Simulation summary

compound  system  method  remark  local magnetic moment on the Pt atom in charge state +3, within its PAW sphere [Bohr magnetons]
orthorhombic PbZrO3  Pt_i  r²SCAN  a lower state may be missing; the spin is unsure  0.28